{"formula": "Ca3YAu4", "sg": "Im-3m", "case": "neutral Au-on-Ca antisite, 32-atom cell", "xc": "r2SCAN+rVV10", "DOS within ~0.4 eV of EF [states/eV per atom]": 0.584}
{"formula": "Al4Ni2NbTa", "sg": "Cm", "case": "Sn atom occupying a Ta lattice site, on 1 of 4 sublattice sites", "xc": "HSE", "DOS within ~0.4 eV of EF [states/eV per atom]": 0.392}